Simulation summary

## the reaction H2O* → OH* + H* on Rh(111) precovered with 7.9 O per nm², 1.01 nm² cell
harmonic transition-state theory on rev-vdW-DF2 results
remark: this method missed its lab check on clean surfaces' barriers; the barrier may be too high, as the path starts above the reactants' lowest state; the layer rearranges into a higher form than its reference, and a lower one may exist; the search may have missed a lower arrangement of the layer
common logarithm of the reaction probability per surface collision from the gas phase at 300 °C, layer blocking not included: -15.8

## reaction Ru(cymene)(chd)* → Ru(cyclo[C(C(CH3)2)CHCHC(CH3)CHCH])(chd)* + H* on Ru(0001) precovered with 5.0 H per nm², 1.59 nm² cell, chd: 1,3-cyclohexadiene, cymene: p-cymene
harmonic transition-state theory on rev-vdW-DF2 results
remark: this method missed its lab check on clean surfaces' barriers; the search may have missed a lower arrangement of the layer; any barrier to entering the layer is left out; may be too fast, as any rise to the separated fragments isn't counted
common logarithm of the reaction probability per surface collision from the gas phase at 300 °C, layer blocking not included: 0.0

## reaction Mo(N(CH3)2)4* → Mo(N(CH3)2)3* + N(CH3)2* on Mo(110) precovered with 3.4 C2H5 per nm², A = 1.75 nm²
harmonic transition-state theory on RPBE//rev-vdW-DF2 results
remark: may be too fast, as any rise to the separated fragments isn't counted
common logarithm of the reaction probability per surface collision from the gas phase at 300 °C, layer blocking not included: -27.4

## reaction Al(CH3CH(CH2)CH3)3* → Al(CH3CH(CH2)CH3)2* + CH3CH(CH2)CH3* on Al-terminated θ-CuAl2(001) precovered with 15.9 Al per nm², A = 1.83 nm²
harmonic transition-state theory on r²SCAN+rVV10//rev-vdW-DF2 results
remark: the same calculation in rev-vdW-DF2 missed its lab check on clean surfaces' barriers; the surface itself rearranges; no saddle was found on the path; may be too fast, as any rise to the separated fragments isn't counted
common logarithm of the reaction probability per molecule striking the surface from the gas at 300 °C: 0.0